Computed values

HSE06+D3 predicts that EuRu4Sb12 (Im-3) has a μ_spin(Eu) of 6.96 μ_B.
PBE+D3 predicts that cubic niobium carbide has a cell parameter a of 4.450 Å. Experimentally, it has a = 4.469 Å (293 K).